Calculations on a Mo atom (bonded to 6 F, and to O of the surface) of intact adsorbed MoF6 on hydroxylated (001) face of monoclinic-phase HfO2 bearing 7.6 bridging OH groups per square nanometer (coverage 0.95 per nm²) with r²SCAN ΔSCF on r²SCAN+rVV10 geometries (remark: not checked against measurements; at best metastable, as a reacted form is lower; less sure for a transition metal in a compound) yield an initial-state component of the Mo 3d5/2 binding energy shift with respect to Mo coordinated by 6 F atoms in gaseous MoF6 of -1.48 eV.